First-principles data

| Compound | Symmetry | System | Method | Remark | Result |
|---|---|---|---|---|---|
| 1T-platinum diselenide | P-3m1 | point defect Te_Pt, 1 of 9 replaced | HSE06+D3(BJ) | - | density of states within about 0.4 eV of the Fermi energy 0.101 states/eV per atom |
| Nb3RuTa2 | Cmmm | - | r²SCAN | - | density of states within about 0.4 eV of the Fermi energy 0.735 states/eV per atom |
| CuHg2Mg15Rh3 | C2/m | - | GGA-PBEsol | - | density of states within about 0.4 eV of the Fermi energy 0.434 states/eV per atom; excess enthalpy over a mechanical mixture of P4/mmm Mg5RhCu and P4/mmm Mg5RhHg 2.972 meV atom⁻¹ |
| Ti2V11 | R-3m | - | HSEsol | - | density of states within about 0.4 eV of the Fermi energy 0.847 states/eV per atom |
| CaGa6Ni | P4/mmm | - | GGA-PBEsol | - | density of states within about 0.4 eV of the Fermi energy 0.277 states/eV per atom |
| Hf3TaSiC | Aem2 | - | MS-PBEl | - | density of states within about 0.4 eV of the Fermi energy 0.415 states/eV per atom |
| 1T-palladium diselenide | P-3m1 | point defect Sn_Pd, 1 of 9 replaced | GGA-PBEsol | - | density of states within about 0.4 eV of the Fermi energy 0.390 states/eV per atom |
| rhombohedral antimony | - | - | r²SCAN | - | density of states within about 0.4 eV of the Fermi energy 0.169 states/eV per atom |
| EuInPt4 | F-43m | point defect K_Eu, 1 of 4 replaced | HSE | - | density of states within about 0.4 eV of the Fermi energy 0.394 states/eV per atom; spin polarization ratio near the Fermi energy 26.70 %; net spin magnetization integrated over the cell 20.27 μ_B; maximum spin magnetic moment on a single atom 6.853 μ_B |
| Al3Ru2 | I4/mmm | point defect Pt_Al (next to 6 Al and 8 Ru), 1 of 15 replaced | HSE | - | density of states within about 0.4 eV of the Fermi energy 0.135 states/eV per atom |
| AgFeRh4AlGa | I-4m2 | - | MS1 | - | density of states within about 0.4 eV of the Fermi energy 0.491 states/eV per atom; spin polarization ratio near the Fermi energy -8.04 %; maximum spin magnetic moment on a single atom 3.331 μ_B |
| Nb4PbTa4 | Imm2 | - | HSE | doubtful: the cells may differ in a second way, such as a distortion that only some of them made, so their differences needn't come from the stated change | density of states within about 0.4 eV of the Fermi energy 0.631 states/eV per atom; excess enthalpy over a mechanical mixture of I4/mmm Nb8Pb and I4/mmm Ta8Pb -19.20 meV atom⁻¹ |